CH3N adsorbed on the Ru (0001) facet by rev-vdW-DF2 → net QTAIM charge on the adsorbate -0.57 e, Δφ on adsorption at 1.02 nm² per adsorbate -0.47 eV, maximum harmonic vibrational wavenumber of the adsorbate 2991 cm^-1
adsorbed SiOC(CH3)(CHC(CH3)(O)) on Mo(110) by rev-vdW-DF2 (remark: some starts fell apart, so it may be short-lived) → net QTAIM charge on the adsorbate -1.90 e, Δφ on adsorption at 1.12 nm² per adsorbate -0.63 eV, maximum harmonic vibrational wavenumber of the adsorbate 3041 cm^-1
N2 on the (101) face of low-cristobalite SiO2 bearing 4.9 single silanol groups per nm², not dissociated, surface concentration 0.61E14 cm-2 by r²SCAN+rVV10 → net atoms-in-molecules (Bader) charge on the adsorbate 0.00 e, adsorption-induced change in vacuum level, ΔE_vac -0.10 eV
CHC adsorbed on the Rh (111) facet by rev-vdW-DF2 → net QTAIM charge on the adsorbate -0.52 e, Δφ on adsorption at 1.01 nm² per adsorbate -0.22 eV, maximum harmonic vibrational wavenumber of the adsorbate 3045 cm^-1